DFT results

La3Ba2As2S3 (space group I4/mmm)
functional: r2SCAN meta-GGA
bulk modulus B0: 59 GPa

HfSc2MgTe6 (space group I41/amd)
functional: r2SCAN+rVV10
bulk modulus B0: 40 GPa